First-principles data

PbCu4Au3O12 (space group Cmmm)
functional: r²SCAN
mean atomic volume: 11 Å³/atom

Li<sub>6</sub>LaYAs<sub>4</sub> (space group P-3m1, No. 164)
functional: HSE06
theoretical energy band gap: 0.7 eV

PbThO4 (space group P21/c), (21-1) surface
functional: HSE06, as a correction to r2SCAN+rVV10
E<sub>vac</sub> − E<sub>VBM</sub> (HSE06): 7.75 eV
electron affinity χ of the lowest-energy surface calculated with HSE06: 5.23 eV

Cu<sub>5</sub>Sb<sub>2</sub> (space group R-3m, No. 166)
functional: r²SCAN
mean atomic volume: 18 Å³/atom

ordered YbZr<sub>0.75</sub>Ti<sub>0.25</sub>O<sub>3</sub> (space group P-1, No. 2)
functional: r²SCAN
remark: the magnetic order is undecided
maximum local magnetic moment: 0.50 Bohr magnetons
spontaneous magnetization: 0.00 T
unsigned degree of spin polarisation at E<sub>F</sub>: 100 %
energy gain of the FM state over the most stable alternative spin configuration: 0.0 meV per magnetic atom

GdIn<sub>17</sub>As<sub>6</sub>TeSe<sub>35</sub> (space group P1, No. 1)
functional: r2SCAN+rVV10
mean atomic volume: 28 Å³/atom

Y<sub>4</sub>Sb<sub>3</sub>Te (space group Pmmm, No. 47)
functional: r2SCAN+rVV10
mean atomic volume: 29 Å³/atom

Mn<sub>15</sub>Si<sub>17</sub>O<sub>48</sub> (space group P1, No. 1)
functional: r2SCAN+U
remark: the magnetic order is undecided
maximum local magnetic moment: 4.23 Bohr magnetons
spontaneous magnetization: 0.06 T
energy gain of the FM state over the most stable alternative spin configuration: -12 meV per magnetic atom